Simulation summary

| crystal | case | theory | remark | E_ads of the molecule (negative = bound) [eV] |
|---|---|---|---|---|
| a-SiO₂ (4.1 OH/nm²) | tricarbonyl(2,3-dimethylbutadiene)ruthenium adsorbed on a full inhibitor layer of trimethoxy(propyl)silane (bound by Si(nPr)(OMe)3 + H* → SiC5H13O2* + CH4O; 2.8 per nm²), slab cell with a surface area of 1.45 nm² | ωB97M-V//r2SCAN+rVV10 | not checked against measurements; one patch of a glass that a learned potential made; the slab has a lower form | -0.67 |